{"compound": "2H-MoTe2", "space_group": "P63/mmc", "system": "Ni on Mo's site", "method": "DD-RSH-CAM", "remark": "this charge state isn't settled", "closest nickel–tellurium distance, charge state -2 [Å]": 2.57, "Ni displacement from the ideal lattice site, charge state -2 [Å]": 0.61}